Calculated properties

Calculations on the aqueous cleavage of the Si-H bond of Si(SiH3)F2-H (a cluster model of silicon) by F⁻ (3 further explicit waters, etchant at 1 mol/L, associative path) with ωB97M-V/SMD//B3LYP-D4 (remark: this method missed its lab check) yield a Gibbs energy barrier at 25 °C (largest rise from the reactants or any minimum reached first, even off the path) of 92.7 kJ/mol, a log10 of the Eyring rate per bond in s⁻¹ (25 °C, 1 mol/L of etchant) of -3.4 and a log10 of the second-order Eyring rate constant per bond in L mol⁻¹ s⁻¹ (25 °C, dilute limit) of -0.8.
Calculations on the gas-phase reaction Zr(OEt)4 + H2O → Zr(OH)(OEt)3 + EtOH with transition-state theory on ωB97M(2)//PBE0-D3(BJ) (remark: not checked against measurements; the saddle lies below the separated products; the reactants first form a complex; the barrier from the reactants' complex may be much higher) yield a log10 of the rate per molecule in s⁻¹ under 100 Pa of the co-reactant (200 °C) of 2.4, a log10 of the rate per molecule in s⁻¹ under 100 Pa of the co-reactant (300 °C) of 2.3 and a log10 of the rate per molecule in s⁻¹ under 100 Pa of the co-reactant (400 °C) of 2.2.
Calculations on a C atom (in C6H17N2OZr; bonded to 3 H and C; one of 2 alike) of the adsorbed product of the step O-Zr(NEtMe)3* + H2O → O-Zr(NEtMe)2(OH)* + HNEtMe (earlier: Zr(NEtMe)4 binds at O-H and loses NEtMe as HNEtMe) on hydroxylated monoclinic ZrO2(-111), with 4.5 bridging OH per nm² (coverage 0.75 per nm²) with HSE06 ΔSCF on r²SCAN+rVV10 geometries (remark: not checked against measurements; the product may have lower forms) yield a core-level C 1s binding-energy shift (relative to C bonded to 3 H and C in gaseous Zr(NEtMe)4) of -0.33 eV.
With transition-state theory on rev-vdW-DF2//r²SCAN+rVV10, we obtain for tricarbonyl(cycloheptatriene)molybdenum adsorbed on a full inhibitor layer of trimethoxy(propyl)silane (bound by Si(nPr)(OMe)3 → SiC5H13O2* + CH2O* + ½ H2; 2.0 per nm²) on bare tungsten(110) (1.48 nm² surface unit cell) (remark: not checked against measurements; with estimated vibrations) a Arrhenius activation energy of molecular desorption (250 °C) of 0.66 eV, a log10 of the rate constant of molecular desorption in s⁻¹ (150 °C) of 10.1, a log10 of the rate constant of molecular desorption in s⁻¹ (250 °C) of 11.6 and a log10 of the rate constant of molecular desorption in s⁻¹ (350 °C) of 12.6.
Calculations on a Si atom (bonded to 1 H at 1.49 Å and 3 Si at 2.31 to 2.35 Å; 0.9 Å into the Si from the interface) in a stack of SiO2/Si(001) under 1.5% biaxial compressive strain with PBEsol ΔSCF on HSE06 geometries (remark: atoms' shifts narrowly missed their lab check; one small model of the interface; the frozen core made Si's shifts 12% too large in test molecules) yield a core-level Si 2p binding-energy shift (relative to the mean line inside the Si) of 0.00 eV, an initial-state part of the Si 2p shift (relative to the mean line inside the Si) of -0.30 eV and a final-state (screening) part of the Si 2p shift (relative to the mean line inside the Si) of 0.30 eV.
With CCSD(T)//ωB97X-D3(BJ), we obtain for the gas-phase dissociative ionization e⁻ + SiCl2I2 → SiClI2⁺ + Cl + 2 e⁻ (remark: not checked against measurements) a thermochemical threshold energy at 0 K of 11.76 eV.
With r²SCAN, we obtain for the O-O pair (O_i–O_i) in 4H-silicon carbide (4H polytype, charge -2, atom: O with 4 Si at 1.77 to 1.88 Å and 1 O at 2.30 Å, part of the defect) a Bader charge of O (ground state) of -1.71 e.
With r²SCAN+rVV10, we obtain for Sc-doped monoclinic HfO2 (P21/c) with Sc on 18.8% of cation sites and charge-compensating vacancies on 4.69% of O sites (zero stress, one Hf26Sc6O61 special quasirandom structure (SQS)) a mean Born effective charge of Sc of 3.87 e, a mean Born effective charge of Hf of 5.03 e and a mean Born effective charge of O of -2.52 e.
Calculations on the aqueous oxidation of the Si-Si bond of Si(OH)-Si across the dimer of a nine-atom cage cut from Si(100) and capped with H (a cluster model of silicon) by HO2⁻ (microsolvated by 3 additional H2O, c(etchant) = 1 mol/L, oxidation in multiple steps) with ωB97M-V/SMD//B3LYP-D4 (remark: this method missed its lab check; the change with temperature is unreliable) yield a Gibbs energy barrier at 80 °C (largest rise from the reactants or any minimum reached first) of 35.3 kJ/mol and a log10 of the Eyring rate per bond in s⁻¹ (80 °C, 1 mol/L of etchant) of 7.6.
Calculations on an O atom (bonded to 1 In and 3 Zn; 2.84 Å from the defect) at an O vacancy holding two H (charge 0; as two H on metals; the missing O was bonded to 1 In and 3 Zn; nearest metals Zn at 1.9 Å, Zn at 2.1 Å, Zn at 2.2 Å, In at 2.3 Å and Zn at 3.0 Å) in amorphous indium-zinc oxide (1:3 In:Zn) with HSE06 on r²SCAN geometries (remark: such values missed their lab check; a learned potential made the glass) yield a quadrupole coupling C_Q of ¹⁷O of -2.54 MHz.
Calculations on a Ti atom (bonded to 5 N at 2.04 to 2.13 Å and 1 O at 2.20 Å; bonded to the added O; 2.2 Å into the electrode from the electrode's outer plane) at interstitial O (2.3 Å into the electrode from the electrode's outer plane) in a stack of amorphous HfO2 capacitor with TiN(001) electrodes and 5.2 excess O atoms per nm² with r²SCAN ΔSCF (remark: atoms' shifts narrowly missed their lab check; one small model of the interface; the stack has a lower, rebuilt form; includes a wider rearrangement of the stack) yield a core-level Ti 2p binding-energy shift (relative to the same atom without the defect) of 0.09 eV.
With scalar-relativistic r²SCAN, we obtain for an isolated pair of neutral Ne and Rb atoms (lowest electronic state found, positive if the Rb end is positive) a dipole moment (0.2 Å apart) of 0.05 D, a dipole moment (0.25 Å apart) of -0.22 D, a dipole moment (0.3 Å apart) of 0.25 D, a dipole moment (0.35 Å apart) of 2.42 D, a dipole moment (0.4 Å apart) of 2.86 D and a dipole moment (0.45 Å apart) of 3.16 D.